Calculated properties

| crystal | system | theory | remark | ΔE_overall per atom removed [eV] |
|---|---|---|---|---|
| amorphous Al2O3 with 7.2 F per nm² | reaction Al* + 3 F* + 3 Sn(acac)2(g) → Al vacancy + Al(acac)3(g) + 3 SnF(acac)(g) at a top Al atom (originally bonded to 2 O and 2 F), 1.11 nm² cell | rev-vdW-DF2//r2SCAN+rVV10 | r2SCAN+rVV10 missed its lab check on which materials etch; one patch of a glass that a learned potential made; the surface is metastable, as it has a lower form | 1.07 |